Crystal, Case, Theory, Remark, Result
"slab model of the monoclinic HfO2 (011) surface (P21/c, free-standing, 8 cation layers)", "F substituted for O at 2 F per O, 1 O replaced per 37 Å² on each face", LDA on r2SCAN+rVV10 geometries, not checked against measurements, "surface energy (mean of both faces, relative to the crystal and free HF and H2O at 0 K) 0.40 J/m2; E − E_ref (ref.: bulk monoclinic P21/c with isolated HF and H2O at 0 K) 114.8 meV per cation; surface reaction energy for HF on the bare film, per O swapped for 2 F with H2O eliminated (negative if downhill) -3.345 eV; vacuum-level difference ΔE_vac between the two sides (absolute value) 0.00 eV"
a free-standing (100) film of 6 cation layers cut from polar orthorhombic (Pca21) ZrO2, "polar axis c, at +1.5% biaxial strain, bare", r2SCAN on r2SCAN+rVV10 geometries, not checked against measurements; it may have no barrier to the lower form; only metastable, "surface energy (mean of both faces, relative to the equally strained crystal) 1.49 J/m2; relative energy (unstrained monoclinic P21/c bulk taken as zero) 475.1 meV per cation; vacuum-level difference ΔE_vac between the two sides (absolute value) 0.00 eV"